Formula	Case	Method	Remark	Result
NH2- and H-passivated Si(100)-2×1 with one of each per dimer, lined up on opposite sides of the dimer row	reaction N-H* + MgCp2 → N-Mg(C5H5)* + CpH (first ligand exchange), 1.18 nm² supercell	transition-state theory on HSE06-D3(BJ)//r2SCAN+rVV10	r2SCAN+rVV10 missed its lab check on barriers	log10 of the rate constant of crossing the barrier in s⁻¹ (from the adsorbed state, 100 °C) 2.4; log10 of the rate constant of crossing the barrier in s⁻¹ (from the adsorbed state, 200 °C) 4.7; log10 of the rate constant of crossing the barrier in s⁻¹ (from the adsorbed state, 300 °C) 6.1; log10 of the rate constant of crossing the barrier in s⁻¹ (from the adsorbed state, 400 °C) 7.2
otherwise H-covered Si(111)	reaction Br* + H* → HBr(g) (recombinative desorption) at two neighbouring top atoms (Ge-Br and Ge-H), 1.15 nm² cell	transition-state theory on rev-vdW-DF2//r2SCAN+rVV10	r2SCAN+rVV10 missed its lab check on barriers; the products lie above the transition state	log10 of the rate constant of crossing the barrier in s⁻¹ (400 °C) -2.6; log10 of the rate constant of crossing the barrier in s⁻¹ (600 °C) 1.1; log10 of the rate constant of crossing the barrier in s⁻¹ (800 °C) 3.5; log10 of the rate constant of crossing the barrier in s⁻¹ (1000 °C) 5.1
hydroxylated (101) surface of α-cristobalite SiO2, 4.9 OH nm⁻², all single silanols	reaction O-Hf(OMe)3* + H2O → O-Hf(OH)(OMe)2* + MeOH (co-reactant's ligand exchange; following O-H* + Hf(OMe)4 → O-Hf(OMe)3* + MeOH; the grafted Hf is bonded to one O and one OH of the surface), 1.63 nm² surface cell	transition-state theory on ωB97M-V//r2SCAN+rVV10	r2SCAN+rVV10 missed its lab check on barriers; the products lie above the transition state	log10 of the rate constant of crossing the barrier in s⁻¹ (from the adsorbed state, 100 °C) 8.1; log10 of the rate constant of crossing the barrier in s⁻¹ (from the adsorbed state, 200 °C) 9.0; log10 of the rate constant of crossing the barrier in s⁻¹ (from the adsorbed state, 300 °C) 9.6; log10 of the rate constant of crossing the barrier in s⁻¹ (from the adsorbed state, 400 °C) 10.0